Computed values

CuYIn (P6₃/mmc) was studied in HISS, where its lowest zone-center optical phonon frequency (negative if imaginary) equals 42.70 cm^-1.
Within HSE06+BSE, GeSe₂O₆ (P2₁/c) ((100) in-plane biaxial strain of +1%) is found to have a binding energy of the lowest Q = 0 exciton of 0.836 eV, an energy of the lowest optically active exciton of 5.028 eV and a refractive index at 589 nm including excitonic effects of 1.952.
Within B3LYP+SOC, Ba₃Al₂MoO₉ (P3̄m1) (at 2 GPa) is found to have a volume of 12.5 Å³/atom.
Within LC-ωPBE, 2H-tungsten disulphide (P6₃/mmc) (+1% [112̄0] uniaxial strain) is found to have a computed minimum direct band gap of 5.987 eV. When unstrained WS2 (P63/mmc) is measured, the smallest direct gap is 1.98 eV (300 K, A exciton transition energy, exciton binding not added).
Within r2SCAN+SOC, V₅RhZn₂ (P4̄m2) is found to have a formation energy per atom of -0.17 eV atom⁻¹.
Within GGA-PBEsol, Hf₃TiIr₄ (Imm2) ((100) in-plane biaxial strain of -1.5%) (remark: without LO-TO splitting) is found to have a highest Γ-point phonon frequency of 236 cm^-1.
Within SOGGA, InGa₄AlSb₆ (P3m1) (-3% [112̄0] uniaxial strain) is found to have a computed band gap Eg of 0.00 eV.
Cs₂MgBr₄ (I4/mmm) was studied in GGA-PBEsol, where its volume equals 35.7 Å³/atom.